Calculated properties

Crystal, System, Functional, Remark, Quadrupole coupling C_Q of ¹⁷O [MHz], Field-gradient asymmetry η
amorphous InGaZnO4 of low density (5.24 g/cm³), "O atom (bonded to 2 In, 1 Ga and 1 Zn; 3.07 Å from the defect) at an O vacancy holding two H (charge +2; as one H on metal and a hydroxyl; the missing O was bonded to 2 In and 2 Zn; nearest metals In at 2.0 Å, In at 2.2 Å, Zn at 2.2 Å, Zn at 2.3 Å and Ga at 3.4 Å)", r2SCAN, "such values missed their lab check; a learned potential made the glass; the sign means little, as η is near 1", -2.34, 0.98